DFT results

Zn₂TeS (Cm)
functional: r2SCAN
average ħω_LO: 33 meV

Ca₃NF₃ (Pm3̄m)
functional: r2SCAN
average ħω_LO: 64 meV